DFT results

PET-OMAD-S+D3(BJ) (machine-learned potential) predicts that CsKTe (P4/nmm) has an elastic constant C44 of 5.34 GPa, a Poisson's ratio (Hill average) of 0.318, a longitudinal speed of sound in a polycrystal of 2.476 km/s, a transverse speed of sound in a polycrystal of 1.279 km/s and an elastic Debye temperature of 122.5 K.

DFT-PBEsol predicts that InAlO2 (P63/mmc) has an elastic constant C44 of 55.18 GPa, a Poisson's ratio (Hill average) of 0.252, a longitudinal speed of sound in a polycrystal of 6.817 km/s, a transverse speed of sound in a polycrystal of 3.925 km/s and an elastic Debye temperature of 571.1 K.